{"formula": "monoclinic HfO2", "sg": "P21/c", "case": "interstitial Li, charge +1, atom: O with 1 Li at 1.81 Å and 3 Hf at 2.11 to 2.16 Å, 1.8 Å from the defect", "xc": "r²SCAN", "Bader charge of O (ground state) [e]": -1.34, "change in the Bader charge of O (from the perfect crystal) [e]": -0.05}
{"formula": "alpha-quartz SiO2", "sg": "P3221", "case": "interstitial H next to interstitial O, charge +1", "xc": "r²SCAN", "Bader charge of O (one atom 0.5 Å from the defect's centre) [e]": -0.61, "Bader charge of O (one atom 1.7 Å from the defect's centre) [e]": -0.99, "Bader charge of O (one atom 2.1 Å from the defect's centre) [e]": -1.60, "Bader charge of O (one atom 2.4 Å from the defect's centre) [e]": -1.60, "Bader charge of O (one atom 2.6 Å from the defect's centre) [e]": -1.61, "Bader charge of Si (mean over 2 atoms 2.7 Å from the defect's centre) [e]": 3.22}